DFT results

crystal, system, functional, remark, result
(2×1)-reconstructed Ge(100) surface with each dimer atom capped by a single Br, "etch step (*Ge)GeBr3 + HBr(g) → *GeH + GeBr4(g) (HBr breaking the last Ge-Ge back bond; once the site has reacted with 2 Br2), periodic slab with a lateral area of 1.28 nm²", HSE06-D3(BJ)//r2SCAN+rVV10, r2SCAN+rVV10 missed its lab check on barriers; a barrierless path may exist; a higher saddle may lie on the way; includes the strain of a crowded layer; may include the relief of strain in an etched pit; other bonds change too; the saddle covers only a later part of the step; the saddle covers only part of the step, reverse activation barrier with respect to the adsorbed final state 2.19 eV
reaction Ni(iPr-amd)2(g) + 2 SiH4(g) → NiSi2(s) + 2 CH3CH(CH3)NCHCH3(g) + 2 CH3CN(g) + C2H4(g) + 5 H2(g), "iPr-amd: N,N'-diisopropylacetamidinate", ωB97M-V with measured sublimation enthalpies and rev-vdW-DF2's formation energy of the solid, this method missed its lab check, "change in enthalpy on reaction, ΔH, at 298 K 1.11 eV"